Calculated properties

At the revTPSS level, 15R-ZnS (R3m) shows a calculated smallest direct gap of 2.315 eV. As measured, ZnS (sphalerite, F-43m) has a band gap of 3.6 eV.